Task: estimate the PBE result for Ti2HfVGe4Si4 in C222.
Answer: heat of formation -0.41 eV/atom

Q: What does PBE+D3(BJ) give for Sn$_4$S$_4$Te$_3$Se in P3m1, #156?
A: The heat of formation is -0.29 eV/atom.

Q: What does PBEsol give for ordered AlAs$_{0.75}$P$_{0.25}$ in P$\bar{4}$3m, #215?
A: The heat of formation is -0.47 eV/atom.

Task: estimate the PBEsol result for the potassium silver gold phosphide K$_4$AgAuP$_2$ in C2/m, #12.
Answer: heat of formation -0.41 eV/atom

Q: What does PBE give for the calcium gallium arsenide CaGa$_2$As$_2$ in R$\bar{3}$m, #166?
A: The heat of formation is -0.64 eV/atom.

Q: What does PBE give for an isolated sheet of ZrHf$_3$SeS$_7$?
A: The heat of formation is -1.56 eV/atom.

Q: What does PET-OMAD-S+D3(BJ) (machine-learned potential) give for In4TeSeS2 in Cm?
A: The heat of formation is -0.44 eV/atom.

Task: estimate the PBEsol result for CdSnP2 in P3m1.
Answer: heat of formation 0.00 eV/atom
In the lab, CdSnP2 (I-42d) shows a formation enthalpy of -89.8 kJ/mol.